Simulation summary

HSE12s gives trigonal Mg6Ir2Ag (No. 164) a D(E) averaged from about 0.2 eV below to about 0.2 eV above EF of 0.378 states/eV per atom. PBEsol gives Al5GaP5As (P1) an electron effective mass of 0.31 m_e. PBEsol+SOC gives the (10-10) face of trigonal BaMnP2Se8 (No. 147) (film thickness 5.3 Å) a largest atomic spin magnetic moment of 3.628 μ_B and a maximum absolute site-resolved orbital moment m_orb of 0.020 μ_B. rVV10 predicts that a V_Se⁰ center (site 3 of 7) in trigonal Ti2Sn2SSe7 (No. 156) (vs. pure elements, 36 atoms/cell) has an E_form of 0.86 eV. r2SCAN predicts that the (010) surface of BaCaCdAs2 (Cmc21) (8.8 Å film) has an ionisation energy of 2.50 eV. r2SCAN predicts that a Nb_Mo⁰ center (site 3 of 6) in orthorhombic TiNbMo14 (No. 65) (32-atom supercell) has an average displacement of first-nearest-neighbor atoms away from the defect site of 0.023 Å and a maximum host-atom displacement of 0.041 Å. PBEsol+DMFT gives a (100) film of FeRh2Ge (ca. 8 Å thick, in the ordered crystal's own setting, outermost Fe sites occupied by Mn) a largest local d moment surviving at long times in the paramagnet of 4.080 μ_B and a max. d-shell μ_inst of 4.157 μ_B. OFR2 predicts that an Al_i⁰ center in orthorhombic La2Ir3CuAl4 (No. 21) (30-atom supercell) has a D(E) averaged from about 0.4 eV below to about 0.4 eV above EF of 0.622 states/eV per atom. N12-SX gives the (010) face of monoclinic Cd2HgSeTe2 (No. 8) (film thickness 6.8 Å) an ionisation energy of 5.49 eV. vdW-DF2 predicts that a (001) film of Hf2Ta3 (≈9-Å-thick layer, film plane {433} in the underlying cubic frame, outermost Hf exchanged for Sc) has a work function Φ of 2.84 eV. r2SCAN+SOC gives the (11-20) face of hexagonal TaWC2 (No. 187) (film thickness 5.9 Å) a work function Φ of 4.39 eV. r2SCAN gives trigonal La2Pd4InAl (No. 164) a formation energy of -0.87 eV per atom. WC gives cubic Rh6SnSb (No. 225) a D(E) averaged from about 0.4 eV below to about 0.4 eV above EF of 1.011 states/eV per atom. PET-OMAD-S (machine-learned potential) gives monoclinic BiSbWO6 (No. 8) an ω_max(Γ) of the simulation cell of 893.6 1/cm. PBEsol gives an Al_Zn center in cubic Au7Zn (No. 225) (1-in-4 replacement) a D(E) averaged from about 0.4 eV below to about 0.4 eV above EF of 0.311 states/eV per atom. r2SCAN gives Co substituting for Cu in Cu2GeTe3 (Cm) (1 in 10) a lattice constant a of 7.316 Å, a length of lattice vector b of 12.66 Å, a c-axis lattice parameter of 4.294 Å, an average nearest-neighbor distance at the 4-coordinate dopant site of 2.544 Å and a ΔV/V (per-atom volumes) of 0.120 %.